DFT results

MgLi2SiTe4 (space group I-42m), +2% uniaxial strain along [100] / DFT-r2SCAN / volume 30.5 Å³ per atom
AuBPAs (space group Pmm2) / PET-OMat-S (machine-learned potential) / volume 16.7 Å³ per atom
Ca3SeTe2 (space group Immm) / vdW-DF3-opt2 / volume 29.6 Å³ per atom
Ti3MoRu2 (space group P4/mmm) / MS0 / volume 14.8 Å³ per atom
W2PtPd3 (space group Pmm2) / PET-MAD-S 1.6 (machine-learned potential) / volume 15.0 Å³ per atom
Mg2ZrS4 (space group C2/m) / optPBE-vdW / volume 23.2 Å³ per atom
W4Rh (space group I4/m) / DFT-r2SCAN / volume 15.6 Å³ per atom
Sr2ZnTe2F2 (space group P-4m2), +2.4% biaxial strain in the (100) plane / DFT-r2SCAN / volume 24.9 Å³ per atom
Sr2AgAuO4 (space group C2/m) / DFT-HSE06 / volume 15.7 Å³ per atom
Fe8Co2AlSn (space group I4/mmm) / DFT-PBEsol / volume 11.7 Å³ per atom
Cs4BiAsSb4 (space group Fmm2) / DFT-r2SCAN / volume 49.0 Å³ per atom
GePTe3 (space group R-3) / r²SCAN+D3(BJ) (remark: doubtful: it relaxed to a cell whose proportions differ from the given one's by over 8%) / volume 31.9 Å³ per atom